Computed values

LuInF6 (space group P21/m) by DFT (r2SCAN) -> calculated energy gap 5.28 eV